DFT results

| Compound | Symmetry | System | Functional | Remark | A_iso(²⁹Si) [MHz] | Anisotropic part b of the silicon-29 hyperfine interaction (where A∥ = a + 2b) [MHz] |
|---|---|---|---|---|---|---|
| diamond cubic Si | Fd-3m | interstitial Ta, charge +1, spin 1, about C3v symmetry, nucleus: Si with 4 Si at 2.34 to 2.46 Å and 1 Ta at 2.81 Å, 2.81 Å from the atom with the most spin, mean of 3 alike | DD-PBE0 on HSE06 geometries | the ground state is unsure; sensitive to the k-mesh; the isotropic part lacks core polarization | 1.29 | -2.17 |